{"formula": "ordered Ge₀.₆₂₅Sn₀.₃₇₅", "sg": "#156", "xc": "DFT (PBE)", "density of states within about 0.2 eV of the Fermi level [states/eV per atom]": 0.068}
{"formula": "La₂TiRuO₆", "sg": "#123", "xc": "r²SCAN+rVV10", "density of states within about 0.2 eV of the Fermi level [states/eV per atom]": 0.229}
{"formula": "MoRu₃", "sg": "#194", "case": "+3% (0001) biaxial strain", "xc": "DFT (PBEsol)", "density of states within about 0.2 eV of the Fermi level [states/eV per atom]": 0.975, "energy relative to the unstrained cell [meV/atom]": 44.79, "mean in-plane stress, positive in tension [GPa]": 15.86}
{"formula": "B2 cobalt aluminide", "sg": "#221", "case": "+2% uniaxial strain parallel to [111]", "xc": "LDA (VWN)", "density of states within about 0.2 eV of the Fermi level [states/eV per atom]": 0.473, "mean Fermi velocity [10⁵ m/s]": 3.070}